Computed values

r2SCAN+rVV10 shifted to the HSE06 gap predicts that Cu(NH3)5F2·NH3 (P21) has a n_∞ of 1.52, a high-frequency dielectric constant ε_∞ of 2.31, a 589 nm refractive index of 1.53, a long-wavelength Δn of 0.012, an optical birefringence at 589 nm of 0.013 and an Abbe's number of 57.
r2SCAN+rVV10 shifted to the HSE06 gap gives C32H36FeN4 (P-1) a theoretical absorption onset relative to the band gap of 0.12 eV, an absorption threshold for vertical transitions at α = 10 μm⁻¹ of 2.35 eV, an α_direct at λ = 589 nm of 0.00 per μm and an ideal PCE at 0.5 μm absorber thickness (direct transitions only) of 15.8 %.
DFT-r2SCAN gives MgO3Se (Pnma) a pressure coefficient of the band gap dE_g/dP of -4.1 meV/GPa, a theoretical dE_g/d ln V of 0.31 eV, a theoretical logarithmic volume derivative of the minimum direct bandgap of -1.19 eV and a bulk modulus B of 75.6 GPa.
DFT-r2SCAN gives Fe8GaTa3 (P3m1) a worst-axis resistivity scaling figure of merit ρ_0 × λ of 26.5 ×10⁻¹⁶ Ω m² and a current spin polarisation P of -6 %.
DFT-r2SCAN gives Ag7Zn3 (C2/m) an Ag 4d electron count per atom (filled states) of 9.9, a band center ε_4d − E_F of occupied Ag states of -5.11 eV, a Zn 3d electron count per atom (filled states) of 10 and a band center ε_3d − E_F of occupied Zn states of -7.75 eV.
r2SCAN+rVV10 predicts that C6H18N2O6S2Zn (C2/c) has a Pugh ratio (K/G) of 2.51, a longitudinal wave speed c_L of 4.24 km/s, a shear-wave speed c_s of 2.16 km/s, a Debye sound velocity v_D of 2.43 km/s, a Debye temp. of 343 K and a lower limit of lattice thermal conductivity of 1.1 W m⁻¹ K⁻¹.
r2SCAN+rVV10 predicts that NaPbRbSe2 (C2/m) has a main component V_zz of the EFG tensor at Rb of -3.23 ×10²¹ V/m², a quadrupole asymmetry parameter for rubidium of 0.26, an absolute value of eQV_zz/h at the rubidium nucleus of 10.4 MHz, a highest pure quadrupole resonance frequency of rubidium of 5.27 MHz, a main component V_zz of the EFG tensor at Na of 0.34 ×10²¹ V/m² and a quadrupole asymmetry parameter for sodium of 0.86.
DFT-r2SCAN gives EuSn (Cmcm) a μ_0M of 1.29 T and a spin polarization at the Fermi level of 80 %.